First-principles data

Free carriers (electrons) in dolomite-type B₂BaO₆Ti was studied in HSE06 + SOC, where its highest power factor over relaxation time (300 K) equals 9.4 ×10¹⁰ W/(m K² s), its highest power factor over relaxation time (600 K) equals 17 ×10¹⁰ W/(m K² s) and its highest power factor over relaxation time (900 K) equals 25 ×10¹⁰ W/(m K² s).
Within r2SCAN + SOC, free carriers (electrons) in tetragonal AsNbO₅ [No. 85] is found to have a highest power factor over relaxation time (300 K) of 6.8 ×10¹⁰ W/(m K² s), a highest power factor over relaxation time (600 K) of 17 ×10¹⁰ W/(m K² s) and a highest power factor over relaxation time (900 K) of 22 ×10¹⁰ W/(m K² s).
Within r2SCAN + SOC, p-type carriers in trigonal F₂HfO₆P₂ [No. 164] is found to have a highest power factor over relaxation time (300 K) of 9.4 ×10¹⁰ W/(m K² s), a highest power factor over relaxation time (600 K) of 17 ×10¹⁰ W/(m K² s) and a highest power factor over relaxation time (900 K) of 22 ×10¹⁰ W/(m K² s).
Free carriers (electrons) in orthorhombic As₃Ga₅S₃ [No. 25] was studied in r2SCAN + SOC, where its highest power factor over relaxation time (300 K) equals 3.8 ×10¹⁰ W/(m K² s), its highest power factor over relaxation time (600 K) equals 12 ×10¹⁰ W/(m K² s) and its highest power factor over relaxation time (900 K) equals 28 ×10¹⁰ W/(m K² s).
P-type carriers in rhombohedral C₄Mg₃O₁₂Sn [No. 155] was studied in r2SCAN + SOC (remark: The holes are so heavy that they may hop rather than move in bands, which the calculation assumes), where its highest power factor over relaxation time (300 K) equals 12 ×10¹⁰ W/(m K² s), its highest power factor over relaxation time (600 K) equals 16 ×10¹⁰ W/(m K² s) and its highest power factor over relaxation time (900 K) equals 16 ×10¹⁰ W/(m K² s).
Within r2SCAN + SOC, free carriers (electrons) in orthorhombic MoSe₄W [No. 35] (remark: The undoped crystal's own electrons and holes change the coefficient by 10 μV/K or more up to 10¹⁸ per cm³ at 900 K, and the second set's often at heavier doping and lower temperature too. Those values hang on the gap, and on giving electrons and holes the same relaxation time. r2SCAN usually makes a gap too narrow. HSE06 gives these bands a gap of 1.43 eV) is found to have a highest power factor over relaxation time (with a coefficient of at least 100 microvolt per K, 300 K) of 16 ×10¹⁰ W/(m K² s).
Within HSE06 + SOC, p-type carriers in monoclinic BS₃Y [No. 14] is found to have a highest power factor over relaxation time (300 K) of 10 ×10¹⁰ W/(m K² s), a highest power factor over relaxation time (600 K) of 25 ×10¹⁰ W/(m K² s) and a highest power factor over relaxation time (900 K) of 33 ×10¹⁰ W/(m K² s).
Free carriers (electrons) in rhombohedral Li₈O₆Pt [No. 148] was studied in r2SCAN + SOC, where its highest power factor over relaxation time (300 K) equals 19 ×10¹⁰ W/(m K² s), its highest power factor over relaxation time (600 K) equals 25 ×10¹⁰ W/(m K² s) and its highest power factor over relaxation time (900 K) equals 23 ×10¹⁰ W/(m K² s).
Within r2SCAN + SOC, electrons in Ag3SnP7 [P21/m] (remark: The undoped crystal's own electrons and holes change the coefficient by 10 μV/K or more up to 10¹⁹ per cm³ at 900 K, and the second set's often at heavier doping and lower temperature too. Those values hang on the gap, and on giving electrons and holes the same relaxation time. r2SCAN usually makes a gap too narrow. HSE06 gives these bands a gap of 1.09 eV) is found to have a highest power factor over relaxation time (300 K) of 8.5 ×10¹⁰ W/(m K² s), a highest power factor over relaxation time (600 K) of 23 ×10¹⁰ W/(m K² s) and a highest power factor over relaxation time (900 K) of 35 ×10¹⁰ W/(m K² s).
Within r2SCAN + SOC, free carriers (electrons) in double perovskite CaO₆Sr₂W [No. 14] is found to have a highest power factor over relaxation time (300 K) of 14 ×10¹⁰ W/(m K² s), a highest power factor over relaxation time (600 K) of 32 ×10¹⁰ W/(m K² s) and a highest power factor over relaxation time (900 K) of 40 ×10¹⁰ W/(m K² s).
Within r2SCAN + SOC, p-type carriers in monoclinic AlCl₃ [No. 12] is found to have a highest power factor over relaxation time (300 K) of 14 ×10¹⁰ W/(m K² s), a highest power factor over relaxation time (600 K) of 25 ×10¹⁰ W/(m K² s) and a highest power factor over relaxation time (900 K) of 29 ×10¹⁰ W/(m K² s).
Within r2SCAN + SOC, p-type carriers in B1 BaSe is found to have a highest power factor over relaxation time (with a coefficient of at least 100 microvolt per K, 300 K) of 13 ×10¹⁰ W/(m K² s).